Crystal, Space group, System, Method, Result
Fe2Si, P-3m1, -1.6% uniaxial strain along [0001], HSE12, average DOS within approximately ±0.2 eV of the Fermi level 0.311 states/eV per atom; degree of spin polarisation around E_F -30.95 %; highest spin magnetic moment among all atomic sites 3.053 μ_B
Zn4CdS3Te2, No. 44, -, GGA-PBEsol, orientationally averaged effective hole mass (harmonic average) 0.502 m_e
RhV4Nb, No. 216, +1.5% strain applied along the [001] axis, HSE, calculated energy band gap 0.0 eV
PbHgS2, I-42d, -, GGA-PBEsol, cell volume per atom 26 Å^3/atom